DFT results

| Compound | System | Method | Remark | Result |
|---|---|---|---|---|
| rutile SnO₂ | fluorine interstitial (Fᵢ) | r²SCAN with HSE06 band edges | a lower state may be missing; the guest may have taken a host atom's site; the host's gap may be too narrow; the carriers probably lie mostly on the host's atoms | trap level Et − Ev (+/-) 1.91 eV; trap depth Ec − Et (+/-) 0.94 eV |
| SiF₃CH₃ on Ir(111) | - | r²SCAN+rVV10//rev-vdW-DF2 | the same calculation in rev-vdW-DF2 missed its lab check on binding energies | harmonic ΔG_ads at 200 °C, 10 Pa 0.70 eV; harmonic ΔG_ads at 300 °C, 10 Pa 0.92 eV; harmonic ΔG_ads at 400 °C, 10 Pa 1.13 eV |
| the gas-phase dissociative electron attachment e⁻ + AlHBr → AlH + Br⁻ | - | ωB97M-V//ωB97X-D3(BJ) | not checked against measurements | thermochemical onset at 0 K -0.46 eV |
| amorphous TiO2 with 4.1 OH per nm² | reaction O-H* + Ru(tmm)(CO)3 → O-Ru(CO)3(tmm·H)* (Ru(tmm)(CO)3 = tricarbonyl(trimethylenemethane)ruthenium) at a full inhibitor layer of 3-hexyne (bound by hexyne + H* → C6H11*; 2.7 per nm²), less one molecule per cell,, 1.46 nm² cell | r²SCAN+rVV10 | one patch of a glass that a learned potential made | reacting H-C distance at the transition state 1.53 Å; reacting Ru-O distance at the transition state 2.23 Å; reacting O-H distance at the transition state 1.13 Å; reacting Ru-C distance at the transition state 3.33 Å |
| amorphous Al2O3 on β-Ga2O3(-201) | mean line of the regular Ga atoms inside the β-Ga2O3 in a stack | PBEsol on HSE06 geometries | one small model of the interface; the glass has partly ordered | 1σ site-to-site variation in initial-state ΔBE(Ga 2p) 0.08 eV |
| bare Pt(111) slab | reaction HfCl4 → HfCl3* + Cl* at a full inhibitor layer of bis(dimethylamino)dimethylsilane (bound by SiMe2(NMe2)2 → SiC6H17N2* + ½ H2; 1.2 per nm²), less one molecule per cell,, simulation cell cross-section 1.67 nm² | rev-vdW-DF2//r²SCAN+rVV10 | not checked against measurements | E(adsorbed products) − E(separated reactants) -1.77 eV |
| clean TiN(100) slab versus an a-Si₃N₄ slab with mixed termination (4.3 NH₂ + 4.3 NH per nm²) | initial uptake of RuO4 after the inhibitor isopropanol (100 Pa; a layer with a one-molecule gap in each cell wherever it stays), under 10 Pa of precursor | transition-state theory on optB88-vdW//r²SCAN+rVV10 (no better than guessing on published processes) | r2SCAN+rVV10 missed its lab check on sticking probabilities; first steps on ideal surfaces, not a film's selectivity; one patch of a glass that a learned potential made; the limits are for a further step that takes 1 s or no time; the slab has a lower form; this approach missed its lab check on selectivity; uptake on Si3N4 is rough; uptake on TiN(100) is rough | lower limit of log10 of the uptake rate on TiN(100) over that on Si₃N₄ at 350 °C 6.7; upper end of the estimated range of log10 of the TiN(100)-to-Si₃N₄ uptake rate ratio at 350 °C 8.4 |
| H interstitial in amorphous In-Ga-Zn-O (In:Ga:Zn = 1:1:4) | structure 2, 156 atoms per cell, EF = EC, μ = ½E(H₂) | DD-PBE0 | a learned potential made the glass; not checked against measurements | minimum formation energy among the sites for charge +1 -0.90 eV; lowest formation energy over sites at charge -1, considering only hydride configurations at -1 0.34 eV |
| amorphous phase of La₂Si₂O₇ | reaction La-O + H2O → La-OH + H-O of one molecule with one La-O bond, at one 2.75 Å bond chosen for a low-lying TS, where the attacked La has 8 O neighbors and the leaving O has 1 Si and 2 La, at 92° and 98° to the bond | PBE0-D3(BJ) on r²SCAN+rVV10 geometries | a learned potential made the glass; the attacked bond doesn't fully break; the product is barely a minimum | calculated supercell bandgap at the Γ point in the transition state 6.71 eV; calculated Γ–Γ gap of the periodic cell in the product configuration 6.69 eV |
| N₂ on NH-precovered Ru(0001) (9.8 NH/nm²) | cell cross-section 1.02 nm^2 | rev-vdW-DF2 | the layer rearranges into a higher form than its reference, and a lower one may exist | net QTAIM charge on the adsorbate -0.35 e; ΔΦ (after minus before adsorption) 0.35 eV; highest harmonic vibrational frequency of the adsorbate 2055 cm-1 |
| gas-phase dissociation Si(OMe)2(OtBu) → Si(OMe)2 + OtBu | - | r²SCAN-D4//ωB97X-D3(BJ) | not checked against measurements | bond dissociation energy at 0 K 2.99 eV |
| Ti(NMe2)4 adsorbed on bare NiSi(010), in the setting Pnma, whose b is the shortest axis | 0.44 intact molecules per nm² | r²SCAN+rVV10 | the thin slab distorts; the surface is metastable, as it has a lower form | closest bonding distance of adsorbate N to surface Ni 2.03 Å; closest bonding distance of adsorbate N to surface Si 1.88 Å; maximum adsorption-induced Ti–N bond length change 0.265 Å; maximum adsorption-induced C–N bond length change 0.046 Å; maximum adsorption-induced C–H bond length change -0.011 Å |